Simulation summary

PBEsol run on Br4 Cs1 I2 Na1 Pd1 [#119] (remark: doubtful: the cell and its end members may not have kept one structure) finished: formation energy referenced to the I4/mmm phases of Cs2PdI2Br4 and Na2PdI2Br4 = 6.197 meV per atom